With DFT (PBE), we obtain for TaCrMoC3 (space group P3m1) (biaxial ε_∥ = +1%, (0001) plane) a lattice strain Δd/d_0 of the (0001) planes of -0.889 %.
Calculations on ordered Ta0.5Nb0.5C (space group P-6) (biaxial ε_∥ = +1.6%, (0001) plane) with DFT (r2SCAN) yield a lattice strain Δd/d_0 of the (0001) planes of -1.312 %.
Calculations on MoSeTe (space group R3m) (+2% biaxial strain in the (0001) plane) with PBE+D3(BJ) yield a lattice strain Δd/d_0 of the (0001) planes of -1.364 %.
With DFT (r2SCAN), we obtain for Cd2HgSeTe2 (space group P3m1) (biaxial ε_∥ = -0.75%, (0001) plane) a lattice strain Δd/d_0 of the (0001) planes of 0.781 %.
With DFT (r2SCAN), we obtain for ordered Cd0.25Hg0.25Zn0.5S (space group P3m1) (biaxial ε_∥ = -2%, (0001) plane) a lattice strain Δd/d_0 of the (0001) planes of 1.432 %.
Calculations on WCrS2Se2 (space group P3m1) (biaxial ε_∥ = -3%, (0001) plane) with PBE+D3(BJ) yield a lattice strain Δd/d_0 of the (0001) planes of 1.177 %.
With PBE+D3(BJ), we obtain for epsilon-InSe (space group P-6m2) (biaxial ε_∥ = -1%, (0001) plane) a lattice strain Δd/d_0 of the (0001) planes of 0.745 %.
With PBE+D3(BJ), we obtain for ordered BiTe0.5Se0.5 (space group P3m1) (biaxial ε_∥ = +2.25%, (0001) plane) a lattice strain Δd/d_0 of the (0001) planes of -2.551 %.
With DFT (PBEsol), we obtain for Ba2TiVS6 (space group P-3m1) (biaxial ε_∥ = +2.25%, (0001) plane) a lattice strain Δd/d_0 of the (0001) planes of -0.730 %.
Calculations on PbTiCSe (space group R3m) (biaxial ε_∥ = +0.75%, (0001) plane) with rev-vdW-DF2 yield a lattice strain Δd/d_0 of the (0001) planes of -0.536 %.
Calculations on PdAu2In3 (space group R3m) (+1% biaxial strain in the (0001) plane) with DFT (PBE) yield a lattice strain Δd/d_0 of the (0001) planes of -1.217 %.
With DFT (PBE), we obtain for Ta4WC5 (space group R-3m) (+0.75% biaxial strain in the (0001) plane) a lattice strain Δd/d_0 of the (0001) planes of -0.600 %.
Calculations on CdMnO2 (space group R-3m) (biaxial ε_∥ = +0.75%, (0001) plane) with DFT (PBE) (remark: not the ground state) yield a lattice strain Δd/d_0 of the (0001) planes of -0.756 %.
With DFT (PBE), we obtain for Hf2Ti3CN4 (space group R3m) (biaxial ε_∥ = -1%, (0001) plane) a lattice strain Δd/d_0 of the (0001) planes of 0.726 %.
Calculations on Ti2Sn3S5Se5 (space group P3m1) (-1.5% biaxial strain in the (0001) plane) with PBE+D3(BJ) yield a lattice strain Δd/d_0 of the (0001) planes of 1.091 %.
Calculations on Sn3SSe5 (space group P3m1) (biaxial ε_∥ = -2%, (0001) plane) with PBE+D3(BJ) yield a lattice strain Δd/d_0 of the (0001) planes of 2.004 %.